GLLB-SC gives vacancy-ordered double perovskite caesium hexachloroplatinate (space group No. 225) (+1.5% biaxial strain in the (001) plane) (remark: doubtful) an electron band mass of 1.03 m₀.
PBE predicts that stannic sulfide (SnS2) (space group No. 227) (-0.5% biaxial strain in the (001) plane) (remark: doubtful) has a direction-averaged optical dielectric constant of 7.026. Experimentally, unstrained SnS2 (P-3m1) has an electronic permittivity of 7.6 (in the basal plane, infrared reflectivity).
PBEsol predicts that Sr3Zr2O7 (space group No. 139) (on the lattice of Sr3Ti2O7) (remark: doubtful) has a hole effective mass (harmonic mean over directions) of 0.750 m₀.
revTPSS predicts that a 2D sheet of molybdic oxide (MoO3) (+1.2% biaxial strain in its plane) has an electron affinity (EA) of 6.41 eV.